Computed values

compound & symmetry & system & method & remark & result \\
\hline
c-elemental silicon & - & substitutional Au impurity, -1 charge state, 1 × 10²⁰ defects per cm³, excluding phonon scattering by free carriers & r²SCAN + T-matrix and Boltzmann transport & this method missed its lab check on dopants that give free carriers; rough, as its electronic state depends on the k-points; sensitive to a small gap between the defect's levels & mode-averaged phonon scattering rate at 1 THz due solely to defect-induced mass disorder 1.3 ns⁻¹; mode-averaged phonon scattering rate at 1.5 THz due solely to defect-induced mass disorder 12 ns⁻¹; mode-averaged phonon scattering rate at 2 THz due solely to defect-induced mass disorder 140 ns⁻¹; mode-averaged phonon scattering rate at 3 THz due solely to defect-induced mass disorder 150 ns⁻¹; mode-averaged phonon scattering rate at 4 THz due solely to defect-induced mass disorder 76 ns⁻¹; mode-averaged phonon scattering rate at 6 THz due solely to defect-induced mass disorder 74 ns⁻¹ \\
3C-carborundum & - & C-site Al, 1 × 10²⁰ defects per cm³ in the +3 charge state, 2 unpaired spins each, aluminum displaced to an interstitial-like position next to its vacated site, excluding scattering by free carriers & PBEsol (partly with r²SCAN force constants) + T-matrix and Boltzmann transport & the same calculation in r2SCAN missed its lab check on dopants that give free carriers; leaves out scattering by the defect's spin or reorientation; from a small supercell, whose images affect the defect strongly & mode-averaged phonon scattering rate at 2 THz due solely to defect-induced mass disorder 0.022 ns⁻¹; mode-averaged phonon scattering rate at 3 THz due solely to defect-induced mass disorder 0.12 ns⁻¹; mode-averaged phonon scattering rate at 4 THz due solely to defect-induced mass disorder 0.45 ns⁻¹; mode-averaged phonon scattering rate at 6 THz due solely to defect-induced mass disorder 3.6 ns⁻¹; mode-averaged phonon scattering rate at 8 THz due solely to defect-induced mass disorder 17 ns⁻¹; mode-averaged phonon scattering rate at 12 THz due solely to defect-induced mass disorder 9.2 ns⁻¹ \\
IGZO & R3m & Zn-site Ti, modeled as ordered, q = +2 defects at 1E20/cm³, no phonon scattering by electrons or holes & HSE06 (partly with r²SCAN force constants) + T-matrix and Boltzmann transport & the same calculation in r2SCAN missed its lab check on dopants that give free carriers; the real, disordered material conducts heat much less well & mode-averaged phonon scattering rate at 0.5 THz due solely to defect-induced mass disorder 0.00034 ns⁻¹; mode-averaged phonon scattering rate at 1 THz due solely to defect-induced mass disorder 0.0057 ns⁻¹; mode-averaged phonon scattering rate at 1.5 THz due solely to defect-induced mass disorder 0.031 ns⁻¹; mode-averaged phonon scattering rate at 2 THz due solely to defect-induced mass disorder 0.11 ns⁻¹; mode-averaged phonon scattering rate at 3 THz due solely to defect-induced mass disorder 1.5 ns⁻¹; mode-averaged phonon scattering rate at 4 THz due solely to defect-induced mass disorder 5.8 ns⁻¹ \\
α-aluminium oxide & - & Al-site As, charge state -2, off-center As, free-carrier scattering neglected, defect concentration 1×10²⁰ cm⁻³ & HSE06 (partly with r²SCAN force constants) + T-matrix and Boltzmann transport & the same calculation in r2SCAN missed its lab check on dopants that give free carriers & mode-averaged phonon scattering rate at 2 THz due solely to defect-induced mass disorder 0.27 ns⁻¹; mode-averaged phonon scattering rate at 3 THz due solely to defect-induced mass disorder 1.9 ns⁻¹; mode-averaged phonon scattering rate at 4 THz due solely to defect-induced mass disorder 9.8 ns⁻¹; mode-averaged phonon scattering rate at 6 THz due solely to defect-induced mass disorder 160 ns⁻¹; mode-averaged phonon scattering rate at 8 THz due solely to defect-induced mass disorder 84 ns⁻¹; mode-averaged phonon scattering rate at 12 THz due solely to defect-induced mass disorder 38 ns⁻¹ \\
carbon & Fd$\bar{3}$m & substitutional Cd impurity, -2 charge state, 1 × 10²⁰ defects per cm³, excluding phonon scattering by free carriers & PBEsol (partly with r²SCAN force constants) + T-matrix and Boltzmann transport & the same calculation in r2SCAN missed its lab check on dopants that give free carriers; from a small supercell, whose images affect the defect strongly & mode-averaged phonon scattering rate at 4 THz due solely to defect-induced mass disorder 5.7 ns⁻¹; mode-averaged phonon scattering rate at 6 THz due solely to defect-induced mass disorder 98 ns⁻¹; mode-averaged phonon scattering rate at 8 THz due solely to defect-induced mass disorder 870 ns⁻¹; mode-averaged phonon scattering rate at 12 THz due solely to defect-induced mass disorder 100 ns⁻¹; mode-averaged phonon scattering rate at 16 THz due solely to defect-induced mass disorder 60 ns⁻¹; mode-averaged phonon scattering rate at 24 THz due solely to defect-induced mass disorder 80 ns⁻¹ \\
zinc-blende gallium(III) arsenide & F$\bar{4}$3m & As-site F, uncharged, F shifted off its lattice site, akin to an interstitial next to a vacancy, 1E20 defects per cm³ & r²SCAN + T-matrix and Boltzmann transport & this method missed its lab check & mode-averaged phonon scattering rate at 0.5 THz due solely to defect-induced mass disorder 0.0068 ns⁻¹; mode-averaged phonon scattering rate at 1 THz due solely to defect-induced mass disorder 0.12 ns⁻¹; mode-averaged phonon scattering rate at 1.5 THz due solely to defect-induced mass disorder 0.69 ns⁻¹; mode-averaged phonon scattering rate at 2 THz due solely to defect-induced mass disorder 3.7 ns⁻¹; mode-averaged phonon scattering rate at 3 THz due solely to defect-induced mass disorder 17 ns⁻¹; mode-averaged phonon scattering rate at 4 THz due solely to defect-induced mass disorder 5.7 ns⁻¹ \\
zinc-blende aluminium arsenide & F$\bar{4}$3m & Al-site Co, 1 × 10^20 defects per cm^3, each with charge -1 and 3 unpaired electrons, no phonon scattering by free carriers & HSE06 (partly with r²SCAN force constants) + T-matrix and Boltzmann transport & the same calculation in r2SCAN missed its lab check on dopants that give free carriers; leaves out scattering by the defect's spin or reorientation & mode-averaged phonon scattering rate at 0.5 THz due solely to defect-induced mass disorder 0.0029 ns⁻¹; mode-averaged phonon scattering rate at 1 THz due solely to defect-induced mass disorder 0.056 ns⁻¹; mode-averaged phonon scattering rate at 1.5 THz due solely to defect-induced mass disorder 0.39 ns⁻¹; mode-averaged phonon scattering rate at 2 THz due solely to defect-induced mass disorder 2.3 ns⁻¹; mode-averaged phonon scattering rate at 3 THz due solely to defect-induced mass disorder 15 ns⁻¹; mode-averaged phonon scattering rate at 4 THz due solely to defect-induced mass disorder 9.0 ns⁻¹ \\
zinc-blende Ge$_{0.5}$Si$_{0.5}$ & F$\bar{4}$3m & Ge-site W, ordered structure, neutral charge state, 2 unpaired electrons, defect concentration 1×10²⁰ cm⁻³ & r²SCAN + T-matrix and Boltzmann transport & this method missed its lab check; leaves out scattering by the defect's spin or reorientation; the real, disordered material conducts heat much less well & mode-averaged phonon scattering rate at 0.5 THz due solely to defect-induced mass disorder 0.024 ns⁻¹; mode-averaged phonon scattering rate at 1 THz due solely to defect-induced mass disorder 0.50 ns⁻¹; mode-averaged phonon scattering rate at 1.5 THz due solely to defect-induced mass disorder 4.5 ns⁻¹; mode-averaged phonon scattering rate at 2 THz due solely to defect-induced mass disorder 53 ns⁻¹; mode-averaged phonon scattering rate at 3 THz due solely to defect-induced mass disorder 56 ns⁻¹; mode-averaged phonon scattering rate at 4 THz due solely to defect-induced mass disorder 36 ns⁻¹ \\
wurtzite aluminium nitride & - & Al-site Bi, electrically neutral, 1x10^20 defects/cc & r²SCAN + T-matrix and Boltzmann transport & this method missed its lab check & mode-averaged phonon scattering rate at 2 THz due solely to defect-induced mass disorder 11 ns⁻¹; mode-averaged phonon scattering rate at 3 THz due solely to defect-induced mass disorder 260 ns⁻¹; mode-averaged phonon scattering rate at 4 THz due solely to defect-induced mass disorder 450 ns⁻¹; mode-averaged phonon scattering rate at 6 THz due solely to defect-induced mass disorder 81 ns⁻¹; mode-averaged phonon scattering rate at 8 THz due solely to defect-induced mass disorder 56 ns⁻¹; mode-averaged phonon scattering rate at 12 THz due solely to defect-induced mass disorder 77 ns⁻¹ \\
monoclinic gallia & - & O-site N, threefold-coordinated O site with two tetrahedral Ga neighbors, +1 charge state, N displaced off-site, free-carrier scattering neglected, defect concentration 1×10²⁰ cm⁻³ & HSE06 (partly with r²SCAN force constants) + T-matrix and Boltzmann transport & the same calculation in r2SCAN missed its lab check on dopants that give free carriers & mode-averaged phonon scattering rate at 1.5 THz due solely to defect-induced mass disorder 0.00029 ns⁻¹; mode-averaged phonon scattering rate at 2 THz due solely to defect-induced mass disorder 0.0010 ns⁻¹; mode-averaged phonon scattering rate at 3 THz due solely to defect-induced mass disorder 0.0042 ns⁻¹; mode-averaged phonon scattering rate at 4 THz due solely to defect-induced mass disorder 0.015 ns⁻¹; mode-averaged phonon scattering rate at 6 THz due solely to defect-induced mass disorder 0.34 ns⁻¹ \\
diamond-cubic germanium & Fd$\bar{3}$m & substitutional Sb impurity, +1 charge state, 1 × 10²⁰ defects per cm³, excluding phonon scattering by free carriers & HSE06 (partly with r²SCAN force constants) + T-matrix and Boltzmann transport & the same calculation in r2SCAN missed its lab check on dopants that give free carriers & mode-averaged phonon scattering rate at 0.5 THz due solely to defect-induced mass disorder 0.0049 ns⁻¹; mode-averaged phonon scattering rate at 1 THz due solely to defect-induced mass disorder 0.098 ns⁻¹; mode-averaged phonon scattering rate at 1.5 THz due solely to defect-induced mass disorder 0.85 ns⁻¹; mode-averaged phonon scattering rate at 2 THz due solely to defect-induced mass disorder 9.2 ns⁻¹; mode-averaged phonon scattering rate at 3 THz due solely to defect-induced mass disorder 8.9 ns⁻¹; mode-averaged phonon scattering rate at 4 THz due solely to defect-induced mass disorder 3.7 ns⁻¹ \\
cubic boron monoarsenide & F$\bar{4}$3m & As-site F, 1E20 defects/cm3, defect charge +1 e, 1 unpaired e⁻, F relaxed away from the ideal site, free-carrier scattering not included & r²SCAN + T-matrix and Boltzmann transport & this method missed its lab check on dopants that give free carriers; leaves out scattering by the defect's spin or reorientation & mode-averaged phonon scattering rate at 1.5 THz due solely to defect-induced mass disorder 0.12 ns⁻¹; mode-averaged phonon scattering rate at 2 THz due solely to defect-induced mass disorder 0.36 ns⁻¹; mode-averaged phonon scattering rate at 3 THz due solely to defect-induced mass disorder 1.8 ns⁻¹; mode-averaged phonon scattering rate at 4 THz due solely to defect-induced mass disorder 6.1 ns⁻¹; mode-averaged phonon scattering rate at 6 THz due solely to defect-induced mass disorder 36 ns⁻¹; mode-averaged phonon scattering rate at 8 THz due solely to defect-induced mass disorder 58 ns⁻¹ \\
B1 magnesia & - & Mg-site Gd, +1 charge state, 1 × 10²⁰ defects per cm³, excluding phonon scattering by free carriers & PBEsol (partly with r²SCAN force constants) + T-matrix and Boltzmann transport & the same calculation in r2SCAN missed its lab check on dopants that give free carriers & mode-averaged phonon scattering rate at 2 THz due solely to defect-induced mass disorder 6.3 ns⁻¹; mode-averaged phonon scattering rate at 3 THz due solely to defect-induced mass disorder 180 ns⁻¹; mode-averaged phonon scattering rate at 4 THz due solely to defect-induced mass disorder 290 ns⁻¹; mode-averaged phonon scattering rate at 6 THz due solely to defect-induced mass disorder 50 ns⁻¹; mode-averaged phonon scattering rate at 8 THz due solely to defect-induced mass disorder 25 ns⁻¹; mode-averaged phonon scattering rate at 12 THz due solely to defect-induced mass disorder 20 ns⁻¹ \\